First-principles data

Q: What does PBEsol ΔSCF on r2SCAN+rVV10 geometries give for a surface Mo atom (bonded to 10 Mo, and to O of the adsorbate; 0.1 Å above the adsorbate-free surface's top heavy atom; one of 2 alike) beside intact adsorbed acetylacetone (enol) on pristine Mo(110) (coverage 0.89 per nm²) (remark: its lab check passed, but had no case like this)?
A: The BE(Mo 3d5/2) relative to the Fermi edge with single-line experimental calibration is 227.89 eV and the Mo 3d5/2 CLS relative to the substrate component is -0.01 eV.